1. AgZn2GaO4 (I-42m): the study of doping limits (r2SCAN, against HSE06's band edges) depth of the n-type pinning level below the bottom of the conduction band -0.23 eV, VBM-referenced Fermi energy at the hole-doping limit 1.27 eV
2. AgCd2InS4 (Cm): the study of doping limits (r2SCAN+rVV10, against HSE06's band edges) depth of the n-type pinning level below the bottom of the conduction band 0.28 eV, VBM-referenced Fermi energy at the hole-doping limit 0.44 eV
3. Al4CON2 (I-42m): the study of doping limits (r2SCAN, against HSE06's band edges) depth of the n-type pinning level below the bottom of the conduction band 0.01 eV, VBM-referenced Fermi energy at the hole-doping limit 1.95 eV
4. LiCu3Sn2O6 (C2/m): the study of doping limits (r2SCAN, against HSE06's band edges) depth of the n-type pinning level below the bottom of the conduction band 0.19 eV
5. Tl2CdGeTe4 (I-42m): the study of doping limits (r2SCAN+rVV10, against HSE06's band edges) depth of the n-type pinning level below the bottom of the conduction band 0.01 eV, VBM-referenced Fermi energy at the hole-doping limit -0.09 eV
6. CsRbSn2P2 (Pmc2_1): the study of doping limits (r2SCAN, against HSE06's band edges) depth of the n-type pinning level below the bottom of the conduction band -0.38 eV
7. K2CuVS4 (Fddd): the study of doping limits (r2SCAN, against HSE06's band edges) depth of the n-type pinning level below the bottom of the conduction band -0.25 eV
8. ThAl4C4 (I4): the study of doping limits (r2SCAN, against HSE06's band edges) depth of the n-type pinning level below the bottom of the conduction band -1.25 eV
9. Rb2CdO2 (I4/mmm): the study of doping limits (r2SCAN, against HSE06's band edges) depth of the n-type pinning level below the bottom of the conduction band -0.29 eV
10. NaLiMgSnSe4 (P2_1): the study of doping limits (r2SCAN+rVV10, against HSE06's band edges) depth of the n-type pinning level below the bottom of the conduction band 1.08 eV
11. BiScTe3 (R3m): the study of doping limits (r2SCAN+rVV10, against HSE06's band edges) depth of the n-type pinning level below the bottom of the conduction band 0.67 eV, VBM-referenced Fermi energy at the hole-doping limit -0.32 eV
12. Sr4Bi6Se13 (P2_1/m): the study of doping limits (r2SCAN+rVV10, against HSE06's band edges) depth of the n-type pinning level below the bottom of the conduction band -0.27 eV, VBM-referenced Fermi energy at the hole-doping limit 0.39 eV, higher of the two doping limits, each measured into the gap from its band edge 0.39 eV
13. ordered Sn0.5Ge0.25Si0.25 (I-42d): the study of doping limits (r2SCAN, against HSE06's band edges) depth of the n-type pinning level below the bottom of the conduction band -0.45 eV, VBM-referenced Fermi energy at the hole-doping limit -1.11 eV
14. double perovskite tricalcium tungstate: the study of doping limits (r2SCAN, against HSE06's band edges) depth of the n-type pinning level below the bottom of the conduction band 0.27 eV, VBM-referenced Fermi energy at the hole-doping limit 1.59 eV
15. K2Sn2O3 (P4_12_12): the study of doping limits (r2SCAN+rVV10, against HSE06's band edges) depth of the n-type pinning level below the bottom of the conduction band 0.03 eV, VBM-referenced Fermi energy at the hole-doping limit -0.97 eV
16. barium telluride (P6_3/mmc): the study of doping limits (r2SCAN+rVV10, against HSE06's band edges) depth of the n-type pinning level below the bottom of the conduction band -1.21 eV, VBM-referenced Fermi energy at the hole-doping limit -0.43 eV
17. Mg2P3Br (C2/c): the study of doping limits (r2SCAN, against HSE06's band edges) depth of the n-type pinning level below the bottom of the conduction band 0.55 eV
18. CdSnSbP (Cc): the study of doping limits (r2SCAN+rVV10, against HSE06's band edges) depth of the n-type pinning level below the bottom of the conduction band -0.28 eV, VBM-referenced Fermi energy at the hole-doping limit -0.08 eV
19. ordered Cd0.25Zn0.75O (Cmcm): the study of doping limits (r2SCAN, against HSE06's band edges) depth of the n-type pinning level below the bottom of the conduction band -1.54 eV
20. ordered In0.75Ga0.25N (P6_3mc): the study of doping limits (r2SCAN, against HSE06's band edges) depth of the n-type pinning level below the bottom of the conduction band -2.49 eV, VBM-referenced Fermi energy at the hole-doping limit 0.27 eV
21. willemite (zinc silicate): the study of doping limits (r2SCAN, against HSE06's band edges) depth of the n-type pinning level below the bottom of the conduction band -0.47 eV, VBM-referenced Fermi energy at the hole-doping limit 1.03 eV
22. MgCdNiO4 (Imma): the study of doping limits (r2SCAN, against HSE06's band edges) depth of the n-type pinning level below the bottom of the conduction band -0.28 eV
23. ZnInGeAs3 (Cm): the study of doping limits (r2SCAN+rVV10, against HSE06's band edges) depth of the n-type pinning level below the bottom of the conduction band -0.25 eV, VBM-referenced Fermi energy at the hole-doping limit -0.25 eV, lesser of the p-type doping limit above EV and the n-type doping limit below EC -0.25 eV
24. Na7TlCl8 (R-3m): the study of doping limits (r2SCAN+rVV10, against HSE06's band edges) depth of the n-type pinning level below the bottom of the conduction band 0.65 eV, VBM-referenced Fermi energy at the hole-doping limit 0.85 eV
25. CuTh2Nb3O12 (C2/c): the study of doping limits (r2SCAN, against HSE06's band edges) depth of the n-type pinning level below the bottom of the conduction band 2.18 eV
26. KInGe4Se6S4 (C2): the study of doping limits (r2SCAN+rVV10, against HSE06's band edges) depth of the n-type pinning level below the bottom of the conduction band 1.18 eV
27. RaSrTa2O7 (Immm): the study of doping limits (r2SCAN, against HSE06's band edges) depth of the n-type pinning level below the bottom of the conduction band -1.10 eV
28. ordered GeTe0.5Se0.5 (R3m): the study of doping limits (r2SCAN+rVV10, against HSE06's band edges) depth of the n-type pinning level below the bottom of the conduction band 0.58 eV, VBM-referenced Fermi energy at the hole-doping limit -0.48 eV
29. Ba2ZnSb2 (Ibam): the study of doping limits (r2SCAN+rVV10, against HSE06's band edges) depth of the n-type pinning level below the bottom of the conduction band 0.07 eV, VBM-referenced Fermi energy at the hole-doping limit -0.39 eV
30. CsIn8As7Te2 (P-4m2): the study of doping limits (r2SCAN, against HSE06's band edges) depth of the n-type pinning level below the bottom of the conduction band -0.98 eV
31. AgIn2AsSe2 (I-4m2): the study of doping limits (r2SCAN+rVV10, against HSE06's band edges) depth of the n-type pinning level below the bottom of the conduction band -0.39 eV, VBM-referenced Fermi energy at the hole-doping limit 0.37 eV
32. InGa2Sb3 (Cc): the study of doping limits (r2SCAN+rVV10, against HSE06's band edges) depth of the n-type pinning level below the bottom of the conduction band -0.34 eV, VBM-referenced Fermi energy at the hole-doping limit -0.83 eV